Simulation summary

Formula, Space group, Theory, Remark, E_form [eV/atom]
Ba₂CdBr₆, "P-31m, trigonal", DFT-LDA, -, -2.2
Li₇Au₂, "P-31m, trigonal", r2SCAN meta-GGA, -, -0.3
Ni7PtAl4, Pm, rMS-RPBEl, doubtful: it includes the strain energy of another functional's geometry, -0.6
HfTi₂Te₆, "P-31c, trigonal", r²SCAN+D3(BJ), -, -0.9